DFT results

Within DFT (LDA), PtAsF (#156) is found to have an electron band mass of 0.77 m_0.
A sheet of 1T-SnSe2 (P-3m1) (2 layers) was studied in PBEsol+D3(BJ), where its electron band mass equals 0.30 m_0.
SiCO4 (#20) was studied in DFT-PBEsol, where its electron band mass equals 0.57 m_0.
A nanosheet of ordered W0.5Mo0.5O3 (#26) (2-layer) was studied in DFT-PBE, where its electron band mass equals 0.51 m_0.